With r2SCAN+U+rVV10, we obtain for FeCsCl4 in Pnma an elastic stiffness C66 of 1.0 GPa.

Calculations on WTi in P4/nmm with r2SCAN yield an elastic stiffness C44 of 51.6 GPa.

With r2SCAN, we obtain for FeMnTi2 in P4/mmm an elastic stiffness C13 of 26.2 GPa and an elastic stiffness C33 of 73.6 GPa.

With r2SCAN+U+rVV10, we obtain for NiCO5 in P1 an elastic stiffness C11 of 113 GPa, an elastic stiffness C12 of 39.0 GPa, an elastic stiffness C13 of 12.5 GPa, an elastic stiffness C22 of 154 GPa, an elastic stiffness C23 of 14.1 GPa and an elastic stiffness C33 of 30.6 GPa.

With r2SCAN, we obtain for Ta6W5Mn in Immm an elastic stiffness C12 of 140 GPa, an elastic stiffness C13 of 160 GPa, an elastic stiffness C23 of 124 GPa and an elastic stiffness C33 of 300 GPa.

Calculations on FeSr3Ge2O9 in P-3m1 with r2SCAN+U yield an elastic stiffness C14 of 23.8 GPa.

Calculations on Y5CTe4 in I4 with r2SCAN+rVV10 yield an elastic stiffness C33 of 103 GPa.

Calculations on Ba3Ga4 in Immm with r2SCAN yield an elastic stiffness C12 of 8.0 GPa.

Calculations on Mn3Se2S4 in P3m1 with r2SCAN+rVV10 yield an elastic stiffness C33 of 20.2 GPa.

Calculations on Li2NbO3 in P-1 with r2SCAN yield an elastic stiffness C44 of 92.7 GPa, an elastic stiffness C55 of 109 GPa, an elastic stiffness C66 of 85.5 GPa, an elastic stiffness C14 of 8.1 GPa, an elastic stiffness C15 of -19.4 GPa and an elastic stiffness C16 of 21.0 GPa.

Calculations on V10Ge6B in P-31m with r2SCAN yield an elastic stiffness C12 of 75.0 GPa.

Calculations on RhY2CaO6 in P21/c with r2SCAN yield an elastic stiffness C35 of 1.6 GPa.

With r2SCAN+U, we obtain for IrNi2AgO6 in R3 (remark: elastically unstable) an elastic stiffness C15 of -29.5 GPa.

Calculations on Al3Fe2Mn in Pmmm with r2SCAN yield an elastic stiffness C44 of 110 GPa, an elastic stiffness C55 of 29.7 GPa and an elastic stiffness C66 of 110 GPa.

Calculations on Ga2MoTi5 in P-4m2 with r2SCAN yield an elastic stiffness C11 of 228 GPa.

Calculations on TiMoSn in I4/mmm with r2SCAN yield an elastic stiffness C44 of 42.5 GPa.